{"formula": "wurtzite-structure AlN with 8.33% of its cation sites occupied by Lu", "case": "(0001) film, equibiaxial strain +3%, one SQS realization (Al44Lu4N48), single polarization domain", "xc": "LDA", "remark": "not checked against measurements", "elastic modulus C11 [GPa]": 317, "elastic modulus C12 [GPa]": 111, "elastic modulus C13 [GPa]": 117, "elastic modulus C33 [GPa]": 235, "elastic modulus C44 [GPa]": 121}
{"formula": "dissociative electron ionisation of an isolated AlBr2I molecule giving neutral AlBr2, I⁺ and 2 outgoing electrons", "xc": "B2GP-PLYP-D3(BJ)//ωB97X-D3(BJ)", "remark": "not checked against measurements", "minimum energy thermochemically required for the reaction at 0 K [eV]": 13.65}